Within r2SCAN+rVV10, HfCl4 adsorbed on a full inhibitor layer of trimethoxy(propyl)silane (bound by Si(nPr)(OMe)3 + H* → SiC5H13O2* + CH4O; 2.8 per nm²) on a-SiO₂ with an OH site density of 4.1 sites/nm² (in-plane cell area 1.45 nm²) (remark: not checked against measurements; one patch of a glass that a learned potential made; the slab has a lower form) is found to have a molecular adsorption energy (negative if bound) of -0.94 eV. Within B2GP-PLYP-D3(BJ)//ωB97X-D3(BJ), the gas-phase ion-pair formation e⁻ + ZnCl(Me-amd) → Zn(Me-amd)⁺ + Cl⁻ + e⁻ (Me-amd: N,N'-dimethylacetamidinato) (remark: not checked against measurements) is found to have a thermochemical threshold energy at 0 K of 7.62 eV. Within scalar-relativistic MP2, a single gas-phase pair of neutral Y and Cd atoms (lowest electronic state found, relative to the separated-atom limit) (remark: not checked against measurements) is found to have an interaction energy (1 Å apart) of 214.4 eV, an interaction energy (1.1 Å apart) of 138.9 eV, an interaction energy (1.2 Å apart) of 92.28 eV, an interaction energy (1.3 Å apart) of 62.34 eV, an interaction energy (1.4 Å apart) of 42.61 eV and an interaction energy (1.5 Å apart) of 29.43 eV. The reaction RuO4 → RuO3* + O* on amorphous-like RuO₂ layer on Ru(0001) with 3.8 surface OH per nm² (modelling Ru's native oxide) (in-plane cell area 1.57 nm²) was studied in optB88-vdW//r2SCAN+rVV10 (remark: r2SCAN+rVV10 missed its lab check on barriers; its electronic state is in doubt; one patch of a glass that a learned potential made), where its transition-state energy (relative to the separated reactants) equals -1.20 eV.